When wurtzite-type AlN with boron substituted on 8.33% and gadolinium on 8.33% of the cation sites (zero pressure, single Al40B4Gd4N48 SQS realization, uniform (no nucleation or domain walls) switching through the layered hexagonal structure) is calculated with DFT-LDA (remark: not checked against measurements), the switching barrier is 253.7 meV per formula unit and the energy of the reversed state relative to the start, with the dopants left in place is -7.9 meV per formula unit.
We ran DFT-LDA on wurtzite AlN with Ca on 4.17% of the cation sites and Sn on 4.17% of the cation sites (stress-free, one quasi-random Al44Ca2Sn2N48 cell, uniform polarization reversal through the layered hexagonal structure) (remark: not checked against measurements) and found that its switching barrier is 200.6 meV per formula unit, its energy of the reversed state relative to the start, with the dopants left in place is 3.9 meV per formula unit and its spontaneous polarization (half the charge switched along c) is 132.0 μC/cm².